formula  system  functional  remark  result
H interstitial at the SiO2/Si0.5Ge0.5(001) interface (Si0.5Ge0.5 strained to Si)  host a-SiO2, depth from interface 1: 0.6 Å, bonded neighbors: 1 Si at q = +1, 1 Si at q = -1  HSE06  one site in one model; its rebonding leaves an atom further out short of a bond; this method missed its lab check  one third of the trace of the 29Si hyperfine tensor A, atom with the most spin, charge state 0 -258.1 MHz
Si vacancy with added 2 H near the interface of pseudomorphic Si0.75Ge0.25 on Si(001)  3.4 Å from interface 1 on the Si0.75Ge0.25 side  HSE06  one site in one model; this method missed its lab check  one third of the trace of the 29Si hyperfine tensor A, atom with the most spin, charge state -1 -528.5 MHz
V_O with added H near the a-La2O3/a-SiO2 interface  0.5 Å from interface 1 on the amorphous La2O3 side  HSE06  one site in one model; the passivant doesn't stay bonded at the defect; this method missed its lab check  one third of the trace of the 29Si hyperfine tensor A, atom with the most spin, charge state +2 -1183.4 MHz
V_Si near the pseudomorphic Ge/Si(001) interface  d = 3.4 Å into Si from interface 1, 4 bonded Si neighbours  HSE06  one site in one model; the defect moves or rebonds away from this site; this method missed its lab check  one third of the trace of the 29Si hyperfine tensor A, atom with the most spin, charge state -1 -305.7 MHz
interstitial Si near the interface of Si4O5N2 on Si(001)  1.6 Å into Si from interface 1, 5 Si bonds at q = +2, 4 Si bonds at q = -1  HSE06  one site in one model; the defect moves or rebonds away from this site; this method missed its lab check  one third of the trace of the 29Si hyperfine tensor A, atom with the most spin, charge state -1 -12.2 MHz
near-interface Si vacancy in Si3N4/Si(111)  0.7 Å from interface 1 into the Si, bonds to 1 N and 3 Si  HSE06  one site in one model; this method missed its lab check  one third of the trace of the 29Si hyperfine tensor A, atom with the most spin, charge state -1 -312.9 MHz
a C vacancy with added 2 H near the interface of SiO2 on the polar faces of 4H-SiC  3.8 Å into the 4H-SiC from interface 1, the Si face, (0001), of 4H-SiC against SiO2  HSE06  one site in one model; this method missed its lab check  one third of the trace of the 29Si hyperfine tensor A, atom with the most spin, charge state +1 -168.2 MHz
interstitial H near the interfaces of the ZrO2/SiO2 stack on Si(001)  1.3 Å into the amorphous SiO2 from interface 1, the upper (001) face of Si against SiO2, bonded to 1 O at charge +1, bonded to 1 Si at charge -1  HSE06  one site in one model; its rebonding leaves an atom further out short of a bond; this method missed its lab check  one third of the trace of the 29Si hyperfine tensor A, atom with the most spin, charge state 0 -225.2 MHz